Na2ZnSiSe4 (space group I-4), (100) surface, 16.6 Å film
functional: PET-MAD-S 1.6 (machine-learned potential)
surface energy γ: 0.30 J/m^2

In2Te (space group Cmcm), (100) surface, 6.5 Å film
functional: DFT (PBEsol)
surface energy γ: 0.31 J/m^2

calcium zinc phosphide CaZnP (space group C2/m), (110) surface plane, 7.4 Å slab
functional: BEEF-vdW
remark: doubtful: it includes the strain energy of another functional's geometry
surface energy γ: 0.95 J/m^2

intermetallic Mg2Au4AgAl (space group R-3m), (11-20) surface plane, 4.5 Å slab
functional: r2SCAN meta-GGA
surface energy γ: 0.91 J/m^2

RuAsSe (space group P21/c), (001) surface plane, 14.1 Å slab
functional: r2SCAN meta-GGA
surface energy γ: 1.03 J/m^2

CaHOF (space group Pmn21), (100) surface plane, 10.6 Å slab
functional: r2SCAN+rVV10
surface energy γ: 0.96 J/m^2

intermetallic Nb2Co (space group I4/mcm), (101) surface plane, 9.6 Å slab
functional: DFT-LDA
remark: doubtful: it includes the strain energy of another functional's geometry
surface energy γ: 2.95 J/m^2

MgAcReO6 (space group P312), (11-20) surface, 10.5 Å film
functional: HSEsol
remark: doubtful: it includes the strain energy of another functional's geometry
surface energy γ: 1.01 J/m^2

Sc2Se3 (space group Fddd), (001) surface, 17.1 Å film
functional: N12
remark: doubtful: it includes the strain energy of another functional's geometry
surface energy γ: 0.34 J/m^2

intermetallic Sc5Co4Ga (space group P4/mmm), (110) surface plane, 4.4 Å slab
functional: PET-OMat-S (machine-learned potential)
surface energy γ: 1.34 J/m^2

In4SbTe3 (space group I4/mmm), (100) surface, 12.3 Å film
functional: DFT (PBEsol)
surface energy γ: 0.28 J/m^2

Rb2KAt3 (space group P-3m1), (11-20) surface plane, 7.8 Å slab
functional: BEEF-vdW
remark: doubtful: it includes the strain energy of another functional's geometry
surface energy γ: 0.21 J/m^2

intermetallic CaYAuAg (space group F-43m), (110) surface plane, 7.6 Å slab
functional: vdW-DF-C09
remark: doubtful: it includes the strain energy of another functional's geometry
surface energy γ: 1.20 J/m^2

TiTaAlN (space group P-6m2), (11-20) surface, 7.5 Å film
functional: GAM
remark: doubtful: it includes the strain energy of another functional's geometry
surface energy γ: 2.71 J/m^2

barium triselenide (space group Cmcm), (001) surface plane, 11.7 Å slab
functional: HSE06 hybrid DFT
surface energy γ: 0.19 J/m^2

UPt3 (space group P63/mmc), (0001) surface, 9.9 Å film
functional: PBEsol+SOC
remark: doubtful
surface energy γ: 1.51 J/m^2

ScSbTe3 (space group Pnma), (010) surface, 6.3 Å film
functional: DFT (PBEsol)
surface energy γ: 0.59 J/m^2

IrPt2B2 (space group C2/m), (100) surface, 12.1 Å film
functional: HSE06 hybrid DFT
remark: doubtful: it includes the strain energy of another functional's geometry
surface energy γ: 1.92 J/m^2

intermetallic CoPdNi2 (space group P3m1), (11-20) surface plane, 5.1 Å slab
functional: r2SCAN meta-GGA
surface energy γ: 1.97 J/m^2

WMnFeAl (space group F-43m), (110) surface, 10.3 Å film
functional: MACE-MPA-0 (machine-learned potential)
surface energy γ: 2.30 J/m^2

CaYIr (space group F-43m), (110) surface, 16.6 Å film
functional: HSE06 hybrid DFT
remark: doubtful: it includes the strain energy of another functional's geometry
surface energy γ: 0.88 J/m^2

La2Co2Ge2N (space group C2/m), (010) surface plane, 3.9 Å slab
functional: r2SCAN meta-GGA
surface energy γ: 1.41 J/m^2

Ti4CoSn (space group P4/mcc), (101) surface, 6.0 Å film
functional: DFT (PBEsol)
surface energy γ: 1.67 J/m^2

GaBAs2 (space group P3m1), (11-20) surface plane, 3.7 Å slab
functional: r2SCAN meta-GGA
surface energy γ: 0.40 J/m^2